compound, space group, system, method, total coordination deficit per step period relative to the terraces (r_cut = 2.53 Å), step-edge repeat length [Å], step height [Å]
TiN, Fm-3m, "B step (close-packed, with a triangular microfacet) on the N-ended (111) surface, unreconstructed, one layer high, from the vicinal (221) surface with terraces 8.6 Å wide, second lowest-energy edge termination in PBEsol at midway chemical potentials, whose least coordinated atom is N with 2 neighbours, with 0.33 more N atoms per period than the crystal and its terraces would have", GGA-PBEsol, 2, 2.98, 2.43